formula  symmetry  method  superconducting temperature by isotropic Eliashberg theory in r2SCAN [K]
tetragonal ZrTi2Nb4In  No. 123  isotropic Eliashberg theory in r²SCAN  8.9